Within MS0, rhombohedral In3Al2PSb4 in R3m, no. 160 (remark: doubtful: it includes the strain energy of another functional's geometry) is found to have a ΔEf of -0.2 eV per atom.
Within DFT (PBEsol), Li2HgGeS2Te2 in Fmm2 is found to have an incompressibility of 32 GPa.
orthorhombic Ba2Ni3S5 in Cmmm, no. 65 was studied in HSE06 hybrid DFT, where its total magnetic moment per atom equals 0.3 μB/atom.
Within r2SCAN meta-GGA, rhombohedral Cd4Mg3Se2Te5 in R3m, no. 160 is found to have an electron effective mass of 0.17 m_0.
Na2CdSTe in P3m1 was studied in DFT (PBEsol), where its Debye temperature (elastic) equals 207.5 K.
orthorhombic PtAu5 in Cmmm, no. 65 ((100) in-plane biaxial strain of -1.2%) was studied in EAM (force field), where its softest optical mode frequency at q = 0 (negative if unstable) equals 70.48 cm⁻¹.
orthorhombic MgTiO3 (magnesium titanium trioxide) in Cmc2_1, no. 36 was studied in RPA@r²SCAN, where its ΔEf equals -3.1 eV per atom. Experiment gives MgTiO3 (geikielite, R-3) a formation enthalpy of -1572.6 kJ/mol, or -3.2598 eV/atom (298.15 K).
Within r2SCAN meta-GGA, Na2MoO2S2 in C2/c is found to have a softest optical mode frequency at q = 0 (negative if unstable) of 42.55 cm⁻¹.
SrNa2SiSSe3 in Cm was studied in MACE-MPA-0 (machine-learned potential), where its softest optical mode frequency at q = 0 (negative if unstable) equals 58.07 cm⁻¹.
Within HSE12, orthorhombic MnCo in Pmma, no. 51 (at 2 GPa) (remark: without LO-TO splitting) is found to have a highest phonon wavenumber at q = 0 (without LO–TO splitting) of 329 cm⁻¹.
rhombohedral BaZnO2 (barium zinc oxide) in R-3m, no. 166 (at 2 GPa) was studied in DFT (PBEsol), where its softest optical mode frequency at q = 0 (negative if unstable) equals 105.1 cm⁻¹, its lattice thermal conductivity at 300 K, averaged over x, y and z equals 7.352 W/m·K, its lattice thermal conductivity perpendicular to the c axis at 300 K equals 6.400 W/m·K, its lattice thermal conductivity parallel to c (300 K) equals 9.258 W/m·K and its isotopically pure lattice thermal conductivity κ_pure at 300 K, averaged over x, y and z equals 7.412 W/m·K.
Within r2SCAN meta-GGA, tetragonal SrPdAuSi2 in I-4m2, no. 119 (-2.4% strain applied along the [110] axis) (remark: without LO-TO splitting) is found to have a highest phonon wavenumber at q = 0 (without LO–TO splitting) of 339 cm⁻¹.